* gas-phase electron-impact dissociative ionization e + CF$_{3}$CF=CHF → CHFCFCF$_{2}$⁺ + F + 2e, parent molecule: (Z)-1,2,3,3,3-pentafluoropropene: r2SCAN-D4//ωB97X-D3(BJ) thermochemical threshold at 0 K 12.74 eV
* bare Cu(111) surface, reaction [C2H5O]* + HfCp(NMe2)3 → NMe2* + [C2H5O]Hf(C5H5)(NMe2)2 (HfCp(NMe2)3 = (cyclopentadienyl)tris(dimethylamido)hafnium) at a full inhibitor layer of ethanol (bound by EtOH → C2H5O* + ½ H2; 4.7 per nm²), 1.48 nm² of surface per supercell: r2SCAN+rVV10 (remark: an unconfirmed saddle) partial charge of the reacting Cu atom at the transition state from Bader analysis 0.46 e, partial charge of the reacting O atom at the transition state from Bader analysis -1.24 e, partial charge of the reacting Hf atom at the transition state from Bader analysis 2.40 e, partial charge of the reacting N atom at the transition state from Bader analysis -1.16 e
* Si$_{0.5}$Ge$_{0.5}$(100)-(2×1) with one H per dimer atom, after Br substitution of 3.3 H per nm², periodic surface cell, 1.23 nm² in area: r2SCAN+rVV10 (remark: from a provisional projection; one random arrangement of the alloy) mean Br-Si ICOHP for added Br bonded to 1 Si -6.26 eV, mean BO(Br–Si) by ICOBI, added Br bonded to 1 Si 0.91
* gaseous ZnCl2, name: zinc dichloride: r2SCAN-D4//ωB97X-D3(BJ) (remark: this method's mean absolute error is over its lab check's limit) vertical ionization energy 11.08 eV
* a free-standing (-111) film of 5 cation layers cut from monoclinic (P21/c) HfO2, with 1 × (O replaced by 2 F) on each face per 44 Å² cell: r2SCAN+rVV10 (remark: not checked against measurements; the k-mesh can miss a band edge) ionisation energy (mean of both faces) 7.45 eV, electron affinity χ (two-surface average) 2.75 eV, computed energy gap (counting any surface states) 4.70 eV
* Zn and Ti co-doped wurtzite AlN (16.7% and 16.7% of cation sites, respectively), (0001) film, biaxial strain ε = -1%, one quasi-random cation arrangement in an Al$_{32}$Zn$_{8}$Ti$_{8}$N$_{48}$ cell: r2SCAN+rVV10 (remark: this method missed its lab check) high-frequency dielectric constant perpendicular to the c axis 5.28, ε∞ (E ∥ c) 5.58
* cubic diamond (carbon), Mg at a substitutional site, charge +1, spin 3/2, about Td symmetry, nucleus: C with 3 C at 1.49 Å and 1 Mg at 1.87 Å, with the most spin, mean of 4 alike: DD-PBE0 on HSE06 geometries isotropic ¹³C hyperfine coupling constant 18.1 MHz, b(¹³C) (where A∥ = a + 2b) 18.2 MHz, integrated spin magnetization in the atom's Voronoi volume 0.438 electrons
* W in place of one Si atom 2.7 Å below the Si-terminated hexagonal MoSi2(10-11) surface: rev-vdW-DF2 W height above the topmost atoms of the clean surface -2.67 Å, Δr(W) relative to the lattice site 0.11 Å, shortest d(W–Mo) 2.57 Å, shortest d(W–Si) 2.66 Å, QTAIM charge of W 0.23 e, maximum host-atom displacement 0.18 Å
* gas-phase dissociative electron attachment e⁻ + Mo(NMe2)3 → Mo(NMe2)2 + NMe2⁻: r2SCAN-D4//ωB97X-D3(BJ) (remark: not checked against measurements) thermochemical threshold at 0 K 2.56 eV
* CH$_{3}$N(CH$_{2}$)CH$_{3}$ on Rh(111): RPBE//rev-vdW-DF2 (remark: the same calculation in rev-vdW-DF2 missed its lab check) reaction energy to form it from the gases CH$_{4}$, NH$_{3}$ and H$_{2}$ 3.43 eV
* gaseous 1,3-dimethylimidazol-2-ylidene (IMe), C atom (bonded to 2 N), molecule in vacuo: PBEsol ΔSCF on r2SCAN+rVV10 geometries C 1s binding energy (referenced to the vacuum level, calibrated to one measured line) 290.19 eV, carbon 1s core-electron binding energy shift (ΔCEBE) from C bonded to 4 H in gaseous CH$_{4}$ -0.65 eV
* bare Ru(0001), reaction Hf(NMe2)4 → C8H23HfN4* + H* (by C-H scission; Hf(NMe2)4 = tetrakis(dimethylamido)hafnium) at a full inhibitor layer of aniline (bound by aniline → C6H6N* + ½ H2; 1.9 per nm²), 1.57 nm² cell, gas at 10 Pa: transition-state theory on optB88-vdW//r2SCAN+rVV10 (remark: not checked against measurements; assumes that the H is carried off; with estimated vibrations) log10 of the net rate per site in s⁻¹ at 150 °C, ignoring competing reactions 3.1, log10 of the net rate per site in s⁻¹ at 250 °C, ignoring competing reactions 1.2, log10 of the net rate per site in s⁻¹ at 350 °C, ignoring competing reactions 0.0
* pristine TiN(100), reaction Ru(EtCp)2 → C14H17Ru* + H* (by C-H scission, on the surface's metal atoms; Ru(EtCp)2 = bis(ethylcyclopentadienyl)ruthenium) at a full inhibitor layer of butanal (bound by butanal → C4H7O* + ½ H2; 5.6 per nm²), less one molecule per cell,, 1.78 nm² supercell, gas pressure 10 Pa: transition-state theory on rev-vdW-DF2//r2SCAN+rVV10 (remark: not checked against measurements; a higher saddle may lie on the way; an unconfirmed saddle; assumes that the H is carried off; with estimated vibrations) log10 of the net rate per site in s⁻¹ at 150 °C, ignoring competing reactions -23.8, log10 of the net rate per site in s⁻¹ at 250 °C, ignoring competing reactions -19.4, log10 of the net rate per site in s⁻¹ at 350 °C, ignoring competing reactions -16.4
* displacement of 2 H$_{2}$O from [Cu(H$_{2}$O)$_{6}$]²⁺(aq) by C$_{6}$H$_{4}$N$_{3}$⁻(aq) to form [Cu(C$_{6}$H$_{4}$N$_{3}$)(H$_{2}$O)$_{4}$]⁺(aq), ligand, in any protonation state: benzotriazole: LC-ωPBE-D3(BJ)/SMD//B3LYP-D4 with no outer waters (remark: the same calculation in ωB97M-V/SMD missed its lab check; the method's mean absolute error on like measurements is 8.8 log units) binding constant expressed as log10 K at 25 °C 14.4
* amorphous AlN network, reaction Al-N + H2 → Al-H + H-N of one molecule with one Al-N bond, at one 1.97 Å bond picked as typical, with the attacked Al bonded to 4 N, and the leaving N to 4 Al at angles of 89°, 107° and 112° to the bond, before the molecule comes: r2SCAN+rVV10 (remark: a learned potential made the glass) net Bader charge of the aluminum atom under attack 2.41 e, Bader charge on the leaving N atom -2.39 e
* Ru(CH$_{2}$CHCHCH$_{2}$)(CO)$_{2}$ + SiH$_{2}$Cl$_{2}$ → RuH(CH$_{2}$CHCHCH$_{2}$)(SiHCl$_{2}$)(CO)$_{2}$ (gas phase, oxidative addition): ωB97X-D3(BJ) (remark: a species has a lower, rearranged form; the path may end in a higher isomer of the product) reaction entropy ΔS$_{r}$ (298 K, 1 bar) -186.1 J/(mol K), vibrational zero-point term in Δ$_{r}$H 5.7 kJ/mol